Calculated properties

Ga2Y4O9 (P2_1/c), (011)-oriented surface | r²SCAN+rVV10 | surface formation energy 1.4 J m-2
Ta2Co3Si (P63/mmc), (20-23) surface | r²SCAN | surface formation energy 2.9 J m-2
Hf7CeO16 (P1), (001)-oriented surface | r²SCAN | surface formation energy 1.5 J m-2
Ni3YSi2 (P6/mmm), (10-11)-oriented surface | r²SCAN | surface formation energy 1.9 J m-2
InCu3Te4 (P-4m2), (102)-oriented surface | r²SCAN | surface formation energy 0.3 J m-2
RuB4 (Pmmn), (120) surface | r²SCAN | surface formation energy 2.4 J m-2
γ-Li3PS4, (230)-oriented surface | r²SCAN+rVV10 | surface formation energy 0.4 J m-2
FeZn (P4/mmm), (110) surface | r²SCAN | surface formation energy 1.8 J m-2
Sn7Ru3 (Im-3m), (211)-oriented surface | r²SCAN | surface formation energy 1.1 J m-2
ordered Sn0.8Ge0.2Te0.8Se0.2 (R3m), (11-20)-oriented surface | r²SCAN+rVV10 | surface formation energy 0.4 J m-2
A15 Nb3Si (Pm-3n), (110) surface | r²SCAN | surface formation energy 2.2 J m-2
Al15Mg2La2 (R-3m), (11-23)-oriented surface | r²SCAN | surface formation energy 0.9 J m-2
Sc2SbS (Pnma), (013) surface | r²SCAN+rVV10 | surface formation energy 1.1 J m-2
Cd3Tb (P6_3/mmc), (11-20)-oriented surface | r²SCAN (remark: perhaps lowered by a distortion) | surface formation energy 0.9 J m-2
Y2BC2 (I4/mmm), (103)-oriented surface | r²SCAN | surface formation energy 1.7 J m-2
Ga3CuP2Se2 (P-4m2), (001)-oriented surface | r²SCAN+rVV10 (remark: may be polar) | surface formation energy 1.3 J m-2
ZnBa2O3 (C2/c), (010)-oriented surface | r²SCAN | surface formation energy 0.6 J m-2
Y4N3 (R-3m), (01-18)-oriented surface | r²SCAN+rVV10 | surface formation energy 1.3 J m-2
NbSe5 (C2/m), (011) surface | r²SCAN+rVV10 | surface formation energy 0.2 J m-2
Sr3Mg7Ga4 (C2/m), (40-3) surface | r²SCAN | surface formation energy 0.8 J m-2
Heusler AlZrPd2 (Fm-3m), (211)-oriented surface | r²SCAN | surface formation energy 1.8 J m-2
ordered Cd0.2Zn0.8O (P3m1), (11-21)-oriented surface | r²SCAN | surface formation energy 1.0 J m-2
MnZnCl4 (P2_1/c), (011)-oriented surface | r²SCAN+U+rVV10 | surface formation energy 0.2 J m-2
Mg3SeS2 (Cc), (010)-oriented surface | r²SCAN+rVV10 | surface formation energy 0.7 J m-2
gurimite (V2Ba3O8), (01-18)-oriented surface | r²SCAN | surface formation energy 0.7 J m-2
Au4Pd2Sr (I4/mmm), (301)-oriented surface | r²SCAN | surface formation energy 1.0 J m-2
orthorhombic Ca2Si, (001)-oriented surface | r²SCAN | surface formation energy 0.7 J m-2
InGaBi2 (I-42d), (110) surface | GGA-PBEsol | surface formation energy 0.4 J m-2
W13Ti3 (Amm2), (211)-oriented surface | r²SCAN | surface formation energy 3.6 J m-2
NaCl-type PaN, (211)-oriented surface | r²SCAN+rVV10 | surface formation energy 2.6 J m-2
Y3ScO6 (R-3), (21-34) surface | r²SCAN+rVV10 | surface formation energy 1.5 J m-2
CoFe8 (I4/mmm), (211)-oriented surface | r²SCAN | surface formation energy 2.7 J m-2